Computed values

When PH₄Br (P4/nmm, #129) is calculated with MACE-MPA-0+D3(BJ) (machine-learned potential), the lowest zone-centre optic mode frequency (negative when imaginary) is 70.98 cm⁻¹.
We ran DFT-HSE06 on Ta₂WTi (Fm3̄m, #225) (remark: doubtful) and found that its mean Fermi speed is 5.377 10⁵ m/s.
We ran DFT-PBEsol on CuAgSb (P4/nmm, #129) and found that its incompressibility is 100 GPa.
We ran DFT-r2SCAN on ordered Ba₀.₂₅Ca₀.₇₅Se (Cmmm, #65) (at the lattice parameters of BaCa₃S₄) and found that its mean nearest-neighbor separation is 2.892 Å and its average Se-site bond length (6 nearest neighbors) is 2.951 Å.
We ran DFT-HSE06 on Ru₂AgCu₃ (Amm2, #38) (under 6 GPa) and found that its density of states within about 0.2 eV of the Fermi energy is 0.645 states/eV per atom.
When Sr2Mg4BiSb3 (Amm2) is calculated with r2SCAN+rVV10 (remark: doubtful), the hole conductivity effective mass (directional harmonic mean) is 0.317 m_e.
We ran MACE-MPA-0 (machine-learned potential) on ordered Ta₀.₂Nb₀.₈ (R3̄m, #166) (remark: doubtful: it relaxed to a cell whose proportions differ from the given one's by over 8%; without LO-TO splitting) and found that its highest phonon wavenumber at q = 0 (without LO–TO splitting) is 203 cm⁻¹.
When KGaSnS₄ (I4̄, #82) ((001) in-plane biaxial strain of +1.5%) is calculated with DFT-r2SCAN, the volume is 28.8 Å3/atom.
When Hf2ZrTiN4 (Cmmm) is calculated with PET-MAD-S 1.6 (machine-learned potential), the ΔEf is -1.94 eV/atom.
We ran vdW-DF3-opt1 on rhombohedral S (R3̄, #148) (under 1 GPa) and found that its lowest zone-centre optic mode frequency (negative when imaginary) is 120.0 cm⁻¹.
When HfThF₈ (I4̄m2, #119) is calculated with CAM-B3LYP+SOC, the volume is 14.2 Å3/atom.
We ran PET-MAD-S 1.6+D3(BJ) (machine-learned potential) on Cs₂SeN₂ (R3̄m, #166) and found that its ΔEf is -0.83 eV/atom.